Calculated properties

1. Fe2Pt2NiAuCu2 (space group P-4m2), 2 + 2 superlattice: r2SCAN meta-GGA net magnetic moment μ 0.99 μ_B/atom
2. AgIn (space group Pnma): GGA-PBEsol density of states within about 0.4 eV of the Fermi energy 0.312 states/eV per atom
3. TaMoRh2 (space group P4/mmm), 2 + 2 superlattice: SevenNet-l3i5 (machine-learned potential) formation energy -0.29 eV/atom
4. CdHgSe2 (space group P4/mmm), 1 + 1 superlattice: DFT-LDA calculated band gap Eg 0.00 eV
5. Y3AsTe2 (space group P-3m1): DFT-LDA (remark: doubtful: it includes the strain energy of another functional's geometry) formation energy -1.55 eV/atom
6. Mg4Co2Zn3Cd3 (space group R-3m), 2 + 2 superlattice: MACE-MPA-0 (machine-learned potential) V/N 18.0 Å^3/atom
7. TaMoS3Se (space group Pmc2_1): rev-vdW-DF2 density of states within about 0.4 eV of the Fermi energy 0.494 states/eV per atom
8. ZrTl6 (space group Fm-3m): r2SCAN meta-GGA unit-cell edge length a 9.239 Å, density ρ 11.10 g/cm³, nearest-neighbor distance averaged over all atoms 3.267 Å, average distance between Tl and its 10 nearest neighbours 3.267 Å
9. Fe4InGa (space group P-3m1), 2 + 2 superlattice: PET-OMat-S (machine-learned potential) formation energy 0.06 eV/atom
10. NbVRu4Zn2 (space group P4/mmm), 2 + 2 superlattice: AM05 density of states within about 0.4 eV of the Fermi energy 0.676 states/eV per atom
11. MoMnFeGa (space group F-43m): r2SCAN meta-GGA formation energy 0.10 eV/atom
12. GeP, 2D sheet, two layers, parallel, P over a deeper P: r2SCAN+D3(BJ) EA 4.47 eV
13. ZnSiSb2 (space group I-42d): HSE06 hybrid DFT calculated band gap Eg 1.18 eV
14. MgGa2Se4 (space group P-42m): TM me* 0.17 m0
15. In3GaSe2S2 (space group Pm): PBEsol+D3(BJ) reciprocal of the direction-averaged inverse hole effective mass 0.377 m0
16. TaNbGaC (space group Pm), 1 + 1 superlattice: PBEsol+SOC calculated band gap Eg 0.00 eV
17. Os4Ga (space group I4/m): DFT-LDA density of states within about 0.4 eV of the Fermi energy 0.974 states/eV per atom
18. ScCoBC (space group Pmm2), 3 + 3 superlattice: GGA-PBEsol mean nearest-neighbour distance of B 1.624 Å
19. ScInTeSe (space group Pm), 2 + 2 superlattice: r2SCAN meta-GGA density ρ 4.912 g/cm³, nearest-neighbor distance averaged over all atoms 2.820 Å, unit-cell edge length a 9.389 Å, unit cell dimension b 4.070 Å, c lattice constant 13.32 Å, conventional-cell β 103.4 degrees
20. Sc3BiSeS (space group Pmmn), 2 + 2 superlattice: MGGAC density of states within about 0.4 eV of the Fermi energy 0.508 states/eV per atom
21. LiLa2AuO2TeS (space group Pm), 2 + 2 superlattice: HSE06 hybrid DFT calculated band gap Eg 2.21 eV
22. TiV3 (space group P4/nmm): r2SCAN+D3(BJ) V/N 13.9 Å^3/atom
23. Co2NiAl (space group Fm-3m): GGA-PBEsol density ρ 7.764 g/cm³, nearest-neighbor distance averaged over all atoms 2.418 Å, unit-cell edge length a 5.584 Å, average distance between Co and its 8 nearest neighbours 2.418 Å
24. BaSrAu2P2 (space group I-4m2), 1 + 1 superlattice: r2SCAN+SOC density of states within about 0.4 eV of the Fermi energy 0.216 states/eV per atom